DFT results

Compound, Case, Theory, Remark, "Log10 of the rate constant of crossing the barrier in s⁻¹ (from the adsorbed state, 25 °C)", "Log10 of the rate constant of crossing the barrier in s⁻¹ (from the adsorbed state, 250 °C)", "Log10 of the rate constant of crossing the barrier in s⁻¹ (from the adsorbed state, 600 °C)"
α-quartz SiO2(0001) with 9.7 geminal silanols per nm², "etch step (*O)2SiF2 + HCl(g) + H2O(g) → (*O)SiClF2 + *OH + H2O(g) (HCl breaking the Si-O back bond, with H2O as the proton's relay), 1.44 nm² cell", transition-state theory on rev-vdW-DF2//r2SCAN+rVV10, r2SCAN+rVV10 missed its lab check on barriers; a higher saddle may lie on the way; a proton is already shared or passed in the adsorbed state; the products lie above the transition state; the saddle covers only a later part of the step, -16.9, -4.5, 2.2